DFT results

trigonal InGaSb2 in P3m1 was studied in PET-OMAD-S (machine-learned potential) (remark: without LO-TO splitting), where its highest phonon wavenumber at q = 0 (without LO–TO splitting) equals 197 cm-1.
Within PBE+U, tetragonal GdRh4In2Ge4 in I-42m is found to have a maximum site-projected spin moment of 6.920 Bohr magnetons.
Within DFT (LDA), Cd2HgTe3 in P3m1 is found to have a Voigt–Reuss–Hill shear modulus of 14.22 GPa, a VRH Young's modulus of 38.61 GPa, an elastic modulus C11 of 68.04 GPa, an elastic modulus C12 of 36.62 GPa, an elastic modulus C13 of 30.87 GPa and an elastic modulus C33 of 72.02 GPa.
orthorhombic Na2FeO3 in Cmc21 (ε_biax = +0.5% in the (001) plane) was studied in DFT-PBEsol, where its theoretical energy band gap equals 0.18 eV.
tetragonal MoGeSi in I4mm (ε_biax = +2.4% in the (001) plane) was studied in DFT (LDA), where its V/N equals 14.3 Å3/atom.
Within r2SCAN0, BaLa2TiO6 in R32 (at 8 GPa) is found to have a theoretical Eg^dir of 4.505 eV.
Within MACE-MPA-0+D3(BJ) (machine-learned potential), NaCaIn3P4 in P-43m is found to have a formation enthalpy of -0.29 eV per atom.
Within RPBE, AgCrSeTe in R3m is found to have a V/N of 30.2 Å3/atom.
Within DFT-PBEsol, cubic BaCaZrTiO6 in F-43m is found to have a formation enthalpy of -3.22 eV per atom.
Within DFT (LDA), layered LCO in R-3m ([0001] axis strained uniaxially by +3%) is found to have a strain energy of 4.191 meV/atom and a uniaxial stress (tension positive) of 5.868 GPa.
Within DFT (LDA), trigonal WRe3Se2Te6 in P3m1 is found to have an electronic DOS in a window of about ±0.4 eV centered on the Fermi energy of 0.693 states/eV per atom, a spin polarisation of the electronic states near the Fermi level of 7.74 % and a maximum site-projected spin moment of 0.463 Bohr magnetons.
Within DFT (r2SCAN), HfCo2NiSi4 in Pm is found to have a formation enthalpy of -0.36 eV per atom.